{"formula": "Co2NiSi6", "sg": "P-3m1", "case": "(11-20) surface, 5.7 Å film", "xc": "DFT (PBE)", "density of states N(E) averaged over approximately EF ± 0.2 eV [states/eV per atom]": 0.534}
{"formula": "AgReO4", "sg": "I41/a", "xc": "HSEsol", "theoretical Eg [eV]": 3.9}